Computed values

We ran r²SCAN+rVV10//rev-vdW-DF2 on the H elimination step Mo(N(CH3)2)4(ad) → Mo(CH3NCH2)(N(CH3)2)3(ad) + H(ad) on C-modified Mo(110) (9.1 C adatoms/nm²) (1.75 nm² cell) (remark: the same calculation in rev-vdW-DF2 missed its lab check on clean surfaces' barriers; the surface itself rearranges; the layer rearranges into a lower form than its reference; the layer has a lower arrangement that the search missed; counts from the reactant's rearranged layer; may include a further rebuilding of the surface) and found that its activation energy of the reverse reaction from the separately adsorbed products is 1.40 eV.